tetragonal HfZrCAs in P4/mmm, no. 123 | r2SCAN | softest optical mode frequency at q = 0 (negative if unstable) -75.35 cm^-1